CaMg$_3$Zn(010) surface (P2$_1$/m, monoclinic), slab thickness = 8.5 Å; DFT-PBEsol (remark: doubtful); density of states within about 0.2 eV of the Fermi energy: 0.498 states/eV per atom
HfZrIrCo (F$\bar{4}$3m, cubic); DFT-HSE06 (remark: not the ground state); mean atomic volume: 17.2 Å3/atom
Zr$_5$Ge$_3$N (P6$_3$/mcm, hexagonal), substitutional P on the N site (P$_{N}$), 1-in-4 replacement; DFT-r2SCAN; energy of substitution: 1.50 eV
Ba$_2$Au$_2$SnAs(11$\bar{2}$0) surface (P$\bar{6}$m2, hexagonal), slab thickness = 4.6 Å; DFT-PBEsol; WF: 3.45 eV